DFT results

Compound, Space group, System, Method, Result
(10-10) hexagonal FeGe surface, -, 11.5 Å thick film, PBE, avg. NN distance r_NN 2.442 Å; slab thickness d between the centres of the outermost atoms 9.922 Å; shortest interatomic distance 2.412 Å
(11-20) ordered Sn0.5Ge0.5Se0.5Te0.5 surface, "R3m, rhombohedral", 4.2 Å thick film, PBEsol, avg. NN distance r_NN 2.660 Å; slab thickness d between the centres of the outermost atoms 2.125 Å; shortest interatomic distance 2.553 Å
(11-20) A-type Y2O3 surface, "P-3m1, trigonal", 11.0 Å thick film, PBE, avg. NN distance r_NN 2.204 Å; slab thickness d between the centres of the outermost atoms 9.406 Å; shortest interatomic distance 2.095 Å
(100) RhNiAs surface, "P4/nmm, tetragonal", 5.3 Å thick film, PBEsol, avg. NN distance r_NN 2.351 Å; slab thickness d between the centres of the outermost atoms 3.660 Å; shortest interatomic distance 2.312 Å
(100) LiBeAs surface, "P4/nmm, tetragonal", 14.9 Å thick film, PBEsol, avg. NN distance r_NN 2.388 Å; slab thickness d between the centres of the outermost atoms 13.18 Å; shortest interatomic distance 2.181 Å
(100) Sc4O3Se2S surface, "C2, monoclinic", 4.4 Å thick film, PBE, avg. NN distance r_NN 2.170 Å; slab thickness d between the centres of the outermost atoms 3.676 Å; shortest interatomic distance 1.937 Å
zinc-blende ZnS, F-43m, "(110) surface, 7.6 Å film", PBEsol, avg. NN distance r_NN 2.265 Å; slab thickness d between the centres of the outermost atoms 6.005 Å; shortest interatomic distance 2.249 Å
1T-PtSe2, "P-3m1, trigonal", "2D sheet, 1 monolayer", rVV10, avg. NN distance r_NN 2.563 Å; out-of-plane distance between the outermost atoms 2.707 Å; cell length a 3.770 Å
(101) Ni2B surface, "I4/mcm, tetragonal", 4.9 Å thick film, PBE, avg. NN distance r_NN 2.048 Å; slab thickness d between the centres of the outermost atoms 3.537 Å; shortest interatomic distance 2.047 Å
Zr2Ga, I4/mcm, "(100) surface, 9.9 Å film", PBEsol, avg. NN distance r_NN 2.735 Å; slab thickness d between the centres of the outermost atoms 8.104 Å; shortest interatomic distance 2.694 Å
BiSb3Se3Te3, "Cm, monoclinic", "2D sheet, 1 monolayer", PBE+D3(BJ), avg. NN distance r_NN 2.914 Å; out-of-plane distance between the outermost atoms 7.196 Å; cell length a 4.154 Å; cell parameter along the b axis 7.197 Å
M'-YTaO4, P2/c, "(010) surface, 5.5 Å film", PBE, avg. NN distance r_NN 1.954 Å; slab thickness d between the centres of the outermost atoms 4.574 Å; shortest interatomic distance 1.847 Å
(100) Hf2Zr2AuCu surface, "C2/m, monoclinic", 16.9 Å thick film, PBEsol, avg. NN distance r_NN 2.829 Å; slab thickness d between the centres of the outermost atoms 14.93 Å; shortest interatomic distance 2.751 Å
(110) CoNiGeSi surface, "Pmm2, orthorhombic", 6.7 Å thick film, PBEsol, avg. NN distance r_NN 2.320 Å; slab thickness d between the centres of the outermost atoms 4.665 Å; shortest interatomic distance 2.282 Å
w-BN, P63mc, "(11-20) surface, 10.2 Å film", PBE, avg. NN distance r_NN 1.517 Å; slab thickness d between the centres of the outermost atoms 8.859 Å; shortest interatomic distance 1.418 Å
Li2ScInO4, I-4m2, "(100) surface, 8.5 Å film", PBEsol, avg. NN distance r_NN 2.091 Å; slab thickness d between the centres of the outermost atoms 6.679 Å; shortest interatomic distance 2.002 Å
V2TaAsS6, Cm, "sheet, 1 layer", PBE+D3(BJ), avg. NN distance r_NN 2.259 Å; out-of-plane distance between the outermost atoms 4.220 Å; cell length a 5.581 Å; cell parameter along the b axis 10.01 Å
(110) LaB6 surface, "Pm-3m, cubic", 5.8 Å thick film, r2SCAN, avg. NN distance r_NN 1.873 Å; slab thickness d between the centres of the outermost atoms 4.646 Å; shortest interatomic distance 1.656 Å
(100) orthorhombic perovskite SrZrO3 surface, "Pnma, orthorhombic", 8.8 Å thick film, PBE, avg. NN distance r_NN 2.130 Å; slab thickness d between the centres of the outermost atoms 7.712 Å; shortest interatomic distance 1.932 Å
(010) Ga2AlPAs2 surface, "Cm, monoclinic", 7.9 Å thick film, r2SCAN, avg. NN distance r_NN 2.369 Å; slab thickness d between the centres of the outermost atoms 6.490 Å; shortest interatomic distance 2.320 Å
(110) ScBN2 surface, "C2/m, monoclinic", 7.8 Å thick film, PBE, avg. NN distance r_NN 1.593 Å; slab thickness d between the centres of the outermost atoms 8.082 Å; shortest interatomic distance 1.328 Å
(11-20) ordered Cd0.5Hg0.5Te surface, "P3m1, trigonal", 11.5 Å thick film, r2SCAN, avg. NN distance r_NN 2.798 Å; slab thickness d between the centres of the outermost atoms 9.661 Å; shortest interatomic distance 2.758 Å
(010) ordered Ta0.5Nb0.5P2 surface, "Cm, monoclinic", 4.9 Å thick film, PBEsol, avg. NN distance r_NN 2.380 Å; slab thickness d between the centres of the outermost atoms 3.288 Å; shortest interatomic distance 2.163 Å
(100) Co2NiAl surface, "I4/mmm, tetragonal", 5.3 Å thick film, PBEsol, avg. NN distance r_NN 2.438 Å; slab thickness d between the centres of the outermost atoms 3.652 Å; shortest interatomic distance 2.416 Å